Simulation summary

Formula, Symmetry, System, Functional, Result
PbZr3O4F6, Fm-3m, "neutral F vacancy, 28-atom cell", GGA-PBEsol, mean outward NN displacement Δr around the defect 0.123 Å; maximum atomic displacement in the host lattice 0.165 Å
tetragonal Hf3CN2, I4/mmm, "(001) slab, 20.7 Å film", GGA-PBE, calculated E_gap 0.0 eV